With r2SCAN+rVV10, we obtain for a surface Ru atom (bonded to 9 Ru, and to 2 Si of the adsorbate; 0.1 Å above the adsorbate-free surface's top heavy atom) beside reacted Si2H6 (split into H2Si2 (on Ru) and 4 × H (on Ru)) on bare Ru(0001) (coverage 0.99 per nm²) (remark: other products may be lower) a d_min(Ru–Ru) of 2.63 angstrom, a longest Ru-Ru bond distance of 2.81 angstrom, a min. Ru-Si bond length (Si in adsorbate) of 2.34 angstrom and a distance from Ru to its farthest bonded Si neighbour in the adsorbate of 2.36 angstrom.